DFT results

W at the Mo position in MoNi5 (#189) (substitution level 1/6) was studied in DFT (r2SCAN), where its near-Fermi-level density of states (DOS, window half-width ≈ 0.4 eV) equals 1.079 states/eV per atom.